Calculated properties

Formula  Space group  System  Theory  Surface energy σ [J/m²]
Mn3Fe  P4/mmm  (101) surface  r²SCAN  2.09
(10-12)-oriented Hf$_2$AlN MAX phase surface  P6$_3$/mmc, no. 194  -  r²SCAN  1.99